DFT results

According to r2SCAN+rVV10, the reaction In-O + NH3 → In-NH2 + H-O of one molecule with one In-O bond in amorphous In2O3 (at one 2.16 Å bond picked as typical, with the attacked In bonded to 6 O, and the leaving O to 4 In at angles of 100°, 110° and 127° to the bond, in the product) (remark: a learned potential made the glass; other bonds change too) has a distance from the attacked In to the leaving O of 3.30 Å, a distance from the attacked In to the molecule's N of 2.08 Å, a distance from the molecule's N to the transferred H of 2.58 Å and a distance from the leaving O to the transferred H of 1.03 Å.